Calculated properties

formula & space group & functional & formation energy [eV per atom] & experiment \\
\hline
NiAl3 & R-3m & GGA-PBEsol & -0.24 & NiAl3 (orthorhombic, Pnma): formation enthalpy = -36 kcal/mol (298 K) \\
trigonal PtRhNiAl3 & P3m1 & SevenNet-0 (machine-learned potential) & -0.92 & - \\